First-principles data

r²SCAN+rVV10 predicts that HfO2 (amorphous, initially bare) after HCl adsorption to a surface coverage of 2.5 per square nanometer (simulation cell with a 1.20 nm² cross-section parallel to the surface) (remark: a rebuilt layer, which a real surface needn't reach; from a provisional projection; one patch of a glass that a learned potential made) has a mean ICOHP in the starting surface of the oxygen–hafnium back bonds that remain intact, surface O subsequently bonded to 1 added H of -6.85 eV and a mean ICOHP of remaining oxygen–hafnium back bonds after the modification at surface O attached to 1 added H of -4.34 eV.